Calculated properties

LaGaSe₂ in Pmc2₁, No. 26 by DFT-HSE06 → ΔH_f -1.57 eV per atom
zinc blende boron nitride by AFQMC → bulk modulus 389 GPa [lab value: bulk modulus = 400 GPa (zinc blende, 300 K)]
LuSc₃In₂N₆ in P3m1, No. 156 by SOGGA → m_h* (harmonic average over directions) 0.405 m_0
LiYRhBi in F4̄3m, No. 216 by DFT-HSE06 → calculated energy band gap 0.46 eV
Cd2V2O7 in C2/m by DFT (LDA) → ΔH_f -2.21 eV per atom
SrLiSb in P-6m2, on the lattice of SrLiBi by DFT-HSE06 → ⟨d_NN⟩ 3.033 angstrom, average distance from the Sb site to its 3 nearest neighbors 2.753 angstrom
Cu₃VO₃Te in R3m, No. 160 by TPSSh → calculated smallest direct gap 2.429 eV
AlBAsSb in Pmm2, No. 25 by DFT-PBEsol → ΔH_f 0.18 eV per atom
HfNbCu in P4/nmm, No. 129 by DFT-PBEsol → ΔH_f -0.10 eV per atom
MnFeSi₈ in Cmmm, No. 65 by DFT-HSE06 (remark: doubtful) → ΔH_f 0.15 eV per atom
TiNiAs in P63/mmc, on the lattice of HfNiAs by DFT-r2SCAN → lowest zone-center optical phonon frequency (negative if imaginary) -35.99 cm⁻¹
tristrontium tungstate in C2/m, No. 12 by AM05 → effective mass of electrons 0.92 m_0
NbTiSi in P6̄2m, No. 189 by BLYP → density of states N(E) averaged over approximately E_F ± 0.2 eV 0.897 states/eV per atom
TaMoSe₃Te in P3m1, No. 156 by r2SCAN+D3(BJ) → density of states N(E) averaged over approximately E_F ± 0.2 eV 0.464 states/eV per atom
TaPtCuZn in F4̄3m, No. 216 by optB88-vdW → density of states N(E) averaged over approximately E_F ± 0.2 eV 0.333 states/eV per atom, Fermi-surface average of v_F 2.923 10⁵ m/s
Mg₃Zn₃S₂Se₄ in Cm, No. 8, uniaxially strained by +1% along [010] by DFT-r2SCAN (remark: without LO-TO splitting) → highest phonon wavenumber at q = 0 (without LO–TO splitting) 346 cm⁻¹
Ba₂PtSe in P4/mmm, No. 123 by DFT (LDA) → calculated smallest direct gap 0.925 eV
ordered Hf₀.₅Ti₀.₅Mo in Fm3̄m, No. 225 by DFT-PBEsol → bulk modulus 179 GPa
Mg4ZnSe5 in R3m by PBEsol+U → volume per atom 25.4 Å^3/atom
SrCa₂Bi₂ in P3̄m1, No. 164 by DFT-PBEsol (remark: doubtful) → mean high-frequency relative permittivity 9.614, average lattice thermal conductivity at 300 K 2.216 W/(m·K), κ_L perpendicular to c at 300 K 2.146 W/(m·K), κ_L along the c axis at 300 K 2.356 W/(m·K), isotropic average of the lattice thermal conductivity tensor at 300 K in the absence of isotopic disorder 2.221 W/(m·K), n_∞ (orientational average) 3.101
L10 AuCu in P4/mmm, No. 123, uniaxial ε_[110] = +2%, ε_⊥ = 0 by rVV10+SOC → density of states N(E) averaged over approximately E_F ± 0.2 eV 0.331 states/eV per atom, Fermi-surface average of v_F 8.934 10⁵ m/s, strain energy E_s 3.197 meV/atom, uniaxial stress (tension positive) 3.278 GPa
In3Al2P3As2 in R3m by DFT-HSE06 → calculated smallest direct gap 1.439 eV, m_h* (harmonic average over directions) 0.233 m_0
Sn2PtS5Se in P3m1 by r2SCAN+rVV10 → lowest zone-center optical phonon frequency (negative if imaginary) 22.93 cm⁻¹
Be₂Cd₃Se₂Te₃ in Imm2, No. 44, under an applied pressure of 2 GPa by B3PW91 → calculated energy band gap 2.15 eV
ordered Sr₀.₅Ca₀.₅Cl₂ in Cmmm, No. 65 by DFT-r2SCAN → lattice parameter along the a axis 9.274 angstrom, cell length b 9.300 angstrom, c-axis length 4.312 angstrom, theoretical density 2.407 g/cc, ⟨d_NN⟩ 2.771 angstrom
W₂AlGaS₈ in Cm, No. 8 by DFT-r2SCAN (remark: doubtful: the gap is so narrow that the bands may be crossed or inverted) → calculated energy band gap 0.12 eV
YNi₂Si₂ in I4/mmm, No. 139, (110)-plane biaxial strain: +2% by DFT-PBEsol → lowest zone-center optical phonon frequency (negative if imaginary) 130.0 cm⁻¹
RbLiGa₂S₄ in I4̄, No. 82, (100)-plane biaxial strain: +3% by DFT-r2SCAN → strain energy E_s 7.067 meV/atom, average in-plane stress (σ_xx + σ_yy)/2 (tensile > 0) 1.522 GPa
Sc2TeS in P63/mmc by WC → density of states N(E) averaged over approximately E_F ± 0.2 eV 0.350 states/eV per atom
Ti₃PbB in Pm3̄m, No. 221 by mBEEF → calculated energy band gap 0.00 eV
TiCo3Ga4 in P4/mmm by DFT-HSE06 → bulk modulus 174 GPa
MgLaNi2Ge2 in P-3m1 by PET-OMat-S (machine-learned potential) → C44 48.35 GPa, polycrystalline Poisson's ratio ν (Hill average) 0.278, polycrystalline P-wave velocity 4.850 km s⁻¹, transverse sound velocity v_t of the polycrystalline aggregate 2.688 km s⁻¹, Θ_D (elastic) 341.0 K